At the r²SCAN level, Mg₄ZnCdO₆ [#5] shows a formation energy from the elements of -2.44 eV per atom.
According to GGA-PBEsol, Ca₂Rh₃Zn [#166] has a formation energy from the elements of -0.43 eV per atom.
At the DFT-LDA level, HfNbSe₂Te₂ [#156] (remark: doubtful: it includes the strain energy of another functional's geometry) shows a formation energy from the elements of -0.81 eV per atom.
At the r²SCAN level, PuSn₃ [#221] (remark: not the ground state) shows a formation energy from the elements of -0.43 eV per atom.